PBEsol run on HfSc5Ru8In2 [P2/m, No. 10] finished: density of states within about 0.4 eV of the Fermi level = 0.829 states/eV per atom, shear modulus (Hill average) = 73.45 GPa, Young's modulus (Hill average) = 192.8 GPa, highest zone-centre vibration of the computed cell = 280.5 cm⁻¹, energy of mixing from Hf3Ru4In and Sc3Ru4In in the R-3m structure = -12.18 meV/atom, Poisson's ratio (Hill average) = 0.313
PBEsol run on MgCu5Ga2 [P4/mmm, No. 123], neutral oxygen interstitial (O_{i}), supercell size: 32 atoms, reference: pure elements finished: formation energy = -1.9 eV
PBEsol run on ordered Ba0.5Sr0.5In2P2 [P2/m, No. 10] finished: transverse speed of sound in a polycrystal = 2.594 km/s, elastic Debye temperature = 287.1 K
r2SCAN run on SrAg3Ga2 [P6/mmm, No. 191] finished: density of states within about 0.4 eV of the Fermi level = 0.430 states/eV per atom
r2SCAN run on LaYGa2Al2 [P-3m1], neutral La interstitial, 24-atom cell, from the pure elements finished: formation energy = 1.9 eV
HSE06 run on Ca3SeC3 [P-6m2, No. 187] finished: calculated band gap = 1.9 eV
r2SCAN run on Rh2Ni [Pmmn, No. 59] finished: volume = 13 Å³/atom
HSE06 run on Nb2MoZn(110) [P4/mmm, No. 123], 6.9 Å thin film (remark: doubtful: it includes the strain energy of another functional's geometry) finished: surface energy = 2.4 J/m2
mBEEF run on Al4Ta2C5 [C2/m], neutral Al vacancy (4-fold site), 33-atom cell, from the pure elements (remark: doubtful: it includes the strain energy of another functional's geometry) finished: formation energy = 4.7 eV
LDA run on KNa2Ag3P2 [R-3m, No. 166], neutral sodium-on-potassium antisite defect (Na_{K}), supercell size: 32 atoms, reference: pure elements finished: formation energy = 0.5 eV
r2SCAN-L run on La3Bi2Se [P-3m1] finished: density of states within about 0.2 eV of the Fermi level = 0.380 states/eV per atom
MS-PBEl run on Si5C3(11-20) [P3m1, No. 156], 4.8 Å thin film finished: electron affinity = 4.5 eV
DD-RSH-CAM run on K2NiPbN6O12 [Fm-3, No. 202], carbon at the nitrogen position (C_{N}), substitution level 1/12 finished: calculated widest gap near the Fermi level = 4.608 eV, calculated gap between filled and empty levels = 4.608 eV, net spin moment of the cell = 3 μB, largest spin moment on one atom = 1.819 μB
r2SCAN-L run on Sc3NbO [Pm-3m, No. 221], neutral niobium-on-scandium antisite defect (Nb_{Sc}), periodic cell with 40 atoms finished: density of states within about 0.4 eV of the Fermi level = 1.026 states/eV per atom
SevenNet-0 (machine-learned potential) run on BaCuTeO6 [P312, No. 149] (remark: without LO-TO splitting) finished: highest zone-center phonon = 622 cm-1
PBEsol run on MgAg2SiS4 [Fmm2, No. 42] finished: median energy of the optical transitions = 5.815 eV
HSE03 run on TaMnPt2(100) [I4/mmm, No. 139], 7.7 Å thin film (remark: doubtful: it includes the strain energy of another functional's geometry) finished: surface energy = 2.1 J/m2
HSE06 run on SnPtS2Te2(010) [Imm2, No. 44], 7.8 Å thin film finished: calculated band gap = 0.6 eV
r2SCAN run on Ba3ScRu2O9 [P-3m1, No. 164], calcium at the barium position (Ca_{Ba}) (site 1 of 2), substitution level 1/6 finished: density of states within about 0.4 eV of the Fermi level = 0.462 states/eV per atom, net spin moment of the cell = 0.002 μB, largest spin moment on one atom = 1.544 μB
r2SCAN+rVV10 run on AgFeZr2F11 [C2/m, No. 12], hafnium at the zirconium position (Hf_{Zr}), substitution level 1/4 finished: net spin moment of the cell = 8 μB, largest spin moment on one atom = 3.563 μB
r2SCAN run on strontium zinc oxide [P3_121, No. 152] finished: lattice constant a = 5.681 Å, lattice constant c = 6.516 Å
r2SCAN run on BaHfSe3(110) [Cmcm, No. 63], 10.0 Å thin film finished: surface energy = 0.3 J/m2
PBEsol run on Fe3Ir8 [C2/m], (100) surface, 12.2 Å film finished: magnetic moment = 0.7 μB/atom
r2SCAN run on CoPt2Ni4, (100)-oriented film, film thickness ~8 Å, plane indexed on the ordered lattice finished: density of states within about 0.2 eV of the Fermi level = 0.891 states/eV per atom, spin polarisation near the Fermi level = -66.61 %, largest spin moment on one atom = 2.119 μB
PET-OMAD-S (machine-learned potential) run on Cu2SiSe2S [Cmc2_1, No. 36] finished: shear modulus (Hill average) = 31.16 GPa, Young's modulus (Hill average) = 82.39 GPa, highest zone-centre vibration of the computed cell = 435.0 cm⁻¹, energy of mixing from Cu2SiS3 and Cu2SiSe3 in the Cmc21 structure = 9.614 meV/atom, Poisson's ratio (Hill average) = 0.322, longitudinal speed of sound in a polycrystal = 4.863 km/s
PBEsol run on Ti4Ru(10-10) [R-3m, No. 166], 8.9 Å thin film finished: density of states within about 0.2 eV of the Fermi level = 1.274 states/eV per atom
PBEsol run on PdGaAl [I4mm, No. 107] finished: density of states within about 0.2 eV of the Fermi level = 0.233 states/eV per atom, mean Fermi velocity = 10.22 10⁵ m/s, shear modulus (Hill average) = 37.56 GPa, Young's modulus (Hill average) = 102.9 GPa, elastic constant C11 = 146.8 GPa, elastic constant C12 = 139.6 GPa
HSE06 run on V3Mo2Al [P4/mmm, No. 123] finished: calculated band gap = 0.0 eV
PBEsol run on VMnFeAl [F-43m, No. 216] finished: volume = 11 Å³/atom
PET-OMat-S (machine-learned potential) run on Mo3Cr4(110) [I4/mmm, No. 139], 8.4 Å thin film finished: surface energy = 2.8 J/m2
HSE06 run on VMoTaO6 [P-421m], (001) surface, 17.1 Å film finished: ionization potential = 4.5 eV
vdW-DF run on Au7CdAg2 [C2/m, No. 12] finished: density of states within about 0.4 eV of the Fermi level = 0.258 states/eV per atom